DFT results

We ran r²SCAN on SrBeAsH (space group #156) (temperature: 600, doping: 20) and found that its ratio of the best axis's power factor to that of a mix of grains, with electrons is 1.17.

We ran r²SCAN on 2H-tin(IV) sulfide (space group #164) (temperature: 600, doping: 20) and found that its ratio of the best axis's power factor to that of a mix of grains, with electrons is 1.47.